| compound | space group | system | theory | lattice constant a [Å] | lattice constant c [Å] | mean distance from the doped site to its 4 nearest neighbours [Å] | change in volume per atom [%] |
|---|---|---|---|---|---|---|---|
| trigonal Ga₅Al₃As₈ | P3m1 | gallium-site germanium (site 5 of 5), 1 in 15 | PBE | 4.076 | 26.67 | 2.530 | 0.708 |